Calculated properties

H segregated at the Σ5 (310)[001] symmetric tilt grain boundary in bcc Mo, solute concentration at the boundary of 1 atom/0.78 nm² / r2SCAN (remark: this method missed its lab check) / segregation energy at the most stable site, relative to an interstitial site in bulk Mo (negative = favorable segregation): -0.77 eV
N at the coincidence interface of Mo(110) with N-terminated WC-type TaN(0001), Γ = 1/1.05 atoms/nm², 15:14 interface supercell, twisted by 0.4°, TaN lattice strained 1.4% and -0.7% / RPBE (remark: not checked against measurements; an idealized interface, with no sites tried inside the TaN) / segregation energy at the most stable site, relative to an interstitial site in bulk Mo (negative = favorable segregation): -1.91 eV
O segregated to the coincidence interface between Mo(110) and TiN(001), Γ = 1/0.84 atoms/nm², 12:10 interface supercell, twisted by 26.2°, TiN lattice strained -1.9% and -4.1% / RPBE (remark: not checked against measurements; an idealized interface, with no sites tried inside the TiN) / segregation energy at the most stable site, relative to an interstitial site in bulk Mo (negative = favorable segregation): -2.51 eV
N at the coincidence boundary between Mo (110) and Ru (0001), one solute atom per 1.05 nm², with Ru strained 3% and 0.9% to fit a 15:16 surface-cell match at 24.7° rotation / PBEsol (remark: not checked against measurements; an idealized interface, with no sites tried inside the Ru) / segregation energy at the most stable site, relative to an interstitial site in bulk Mo (negative = favorable segregation): -0.83 eV